First-principles data

α-cristobalite SiO2(101) with a single-silanol density of 4.9 nm⁻², band of the symmetric Ru-C stretch of C bonded to O and Ru (one mode per cell) at the reacting site after the step O-H* + RuCpEt(CO)2 → O-Ru(C5H5)(CO)2* + C2H6, 1.6 nm² cell / r2SCAN+rVV10 (remark: the product may have lower forms; less sure, as it couples to atoms that were held) / contribution of the assigned motion to the band 78 %